A neutral Sb-on-P antisite (site 2 of 3) in InAlPSb in Pmm2 (24-atom cell) was studied in r²SCAN, where its mean radial shift ⟨Δr⟩ of the defect's first neighbours (negative if inward) equals 0.189 angstrom and its largest host-atom relaxation distance equals 0.213 angstrom.

The point defect V(Se)× in CsRbSeTe in P3m1, no. 156 (36 atoms/cell) was studied in PBEsol, where its mean radial shift ⟨Δr⟩ of the defect's first neighbours (negative if inward) equals -1.340 angstrom and its largest host-atom relaxation distance equals 1.340 angstrom.

The point defect Sc(Ag)× in AgLa₂Sc in P4mm, no. 99 (32 atoms/cell) was studied in r²SCAN, where its mean radial shift ⟨Δr⟩ of the defect's first neighbours (negative if inward) equals 0.188 angstrom and its largest host-atom relaxation distance equals 0.189 angstrom.

A neutral C vacancy (site 5 of 5) in Si8C7Ge in Pmm2 (64-atom cell) was studied in r²SCAN, where its mean radial shift ⟨Δr⟩ of the defect's first neighbours (negative if inward) equals -0.069 angstrom and its largest host-atom relaxation distance equals 0.244 angstrom.

The point defect V(Al)× (5-fold site) in Al₃Ga₄Sr₂Zn in P4̄m2, no. 115 (30 atoms/cell) was studied in r²SCAN, where its mean radial shift ⟨Δr⟩ of the defect's first neighbours (negative if inward) equals -0.166 angstrom and its largest host-atom relaxation distance equals 0.231 angstrom.

Within r²SCAN, the point defect V(Ta)× (site 2 of 2) in C₅Ta₃Zr₂ in I4/mmm, no. 139 (50 atoms/cell) is found to have a mean radial shift ⟨Δr⟩ of the defect's first neighbours (negative if inward) of 0.063 angstrom and a largest host-atom relaxation distance of 0.167 angstrom.

Within r²SCAN, the point defect As(Ga)× (site 2 of 3) in As₇Ga₃In₄ in P1, no. 1 (28 atoms/cell) is found to have a mean radial shift ⟨Δr⟩ of the defect's first neighbours (negative if inward) of 0.122 angstrom and a largest host-atom relaxation distance of 0.171 angstrom.

Within r²SCAN, the point defect Au(Pd)× in AuCa₄Pd₂ in R3̄m, no. 166 (28 atoms/cell) is found to have a mean radial shift ⟨Δr⟩ of the defect's first neighbours (negative if inward) of 0.037 angstrom and a largest host-atom relaxation distance of 0.056 angstrom.

The point defect V(Pd)× (next to 10 Pd and 2 Zn) in Pd₅Zn in P6̄2m, no. 189 (36 atoms/cell) was studied in r²SCAN, where its mean radial shift ⟨Δr⟩ of the defect's first neighbours (negative if inward) equals -0.041 angstrom and its largest host-atom relaxation distance equals 0.074 angstrom.

Within r²SCAN, the point defect V(Ca)× (7-fold site) in Bi₃Ca₅O₁₂ in P6̄2m, no. 189 (40 atoms/cell) is found to have a mean radial shift ⟨Δr⟩ of the defect's first neighbours (negative if inward) of 0.161 angstrom and a largest host-atom relaxation distance of 0.227 angstrom.

Within r²SCAN, the point defect V(Sc)× (next to 3 P and 3 S) in P₃S₄Sc₈ in C2/m, no. 12 (30 atoms/cell) is found to have a mean radial shift ⟨Δr⟩ of the defect's first neighbours (negative if inward) of -0.003 angstrom and a largest host-atom relaxation distance of 0.049 angstrom.

A neutral Sn-on-Ti antisite in TiSnSe2Te2 in P2/m (24-atom cell) was studied in r²SCAN+D3(BJ), where its mean radial shift ⟨Δr⟩ of the defect's first neighbours (negative if inward) equals 0.125 angstrom and its largest host-atom relaxation distance equals 0.176 angstrom.